First-principles data

| Compound | Space group | Functional | Remark | net magnetic moment μ [μB/atom] |
|---|---|---|---|---|
| FeAlAs2O8 | Pmmm | r2SCAN+U | - | 0.0 |
| Li3PS4 | Cmc21 | r2SCAN+rVV10 | - | 0.0 |
| Ge4As2Te7 | R-3m | r2SCAN+rVV10 | - | 0.0 |
| CaYRu4 | P63mc | GGA-PBE | - | 0.0 |
| bütschliite K2Ca(CO3)2 | - | r2SCANh | - | 0.0 |
| CrVO3 | R3c | r2SCAN+rVV10 | the magnetic order is undecided | 0.2 |
| GaBr | Pnma | r2SCAN+rVV10 | - | 0.0 |
| BAsTe3 | Pc | r2SCAN+rVV10 | - | 0.0 |
| ZnFe4GaO8 | R3m | r2SCAN+U | - | 0.0 |
| LiCaGeSe3 | P-31m | HSEsol | - | 0.0 |
| Hf5NiIr4 | Cmcm | r2SCAN meta-GGA | - | 0.0 |
| Li2CdO2 | P-3m1 | r2SCAN+rVV10 | - | 0.0 |
| KCu3S3 | Fmmm | r2SCAN+rVV10 | - | 0.0 |
| YRhPtSi2 | P4/nmm | r2SCAN meta-GGA | - | 0.0 |
| CaMg2AlN3 | P63/mmc | r2SCAN meta-GGA | - | 0.0 |
| Mn2ScO5(OH) | Cm | r2SCAN+rVV10 | - | 0.0 |